Formula & System & Theory & Remark & Result \\
\hline
α-cristobalite SiO₂(101) surface with 4.9 single silanol groups/nm² & reaction Ga-O-H* + TiCl4 → Ga-O-TiCl3* + HCl (next cycle's ligand exchange; following O-H* + GaMe3 → O-GaMe2* + CH4 and then O-GaMe2* + H2O → O-GaMe(OH)* + CH4 and then O-GaMe(OH)* + H2O → O-Ga(OH)2* + CH4; the grafted Ga is bonded to one O and one OH of the surface), 1.63 nm² cell & RPBE//r2SCAN+rVV10 & not checked against measurements; the starting surface has a lower form & pre-reaction adsorption energy (negative = energetically favorable) 0.18 eV; reaction energy from separated reactants to separated products -0.13 eV; overall reaction energy at the most favourable site found (isolated reactants → isolated products) -0.01 eV; ΔE (separated reactants → adsorbed products, before desorption) -0.06 eV; desorption energy E_des of the gaseous product -0.07 eV \\
Si(100)-(2×1) surface with every surface dimer terminated by one Cl per atom & etch step Cl(g) → Cl (on its neighbour Si), with the surface's C-Si (the named bond) parted (the first reaction of Cl• near the C-Si dimer bond of (*Si)2(*SiCl)CCl; C in place of the reacting Si atom), 1.18 nm² cell & HSE06-D3(BJ)//r2SCAN+rVV10 with a ωB97M-V cluster correction & not checked against measurements; without the halogen atom's spin-orbit coupling & adsorption energy of the reactant in the initial state, negative when bound -0.17 eV \\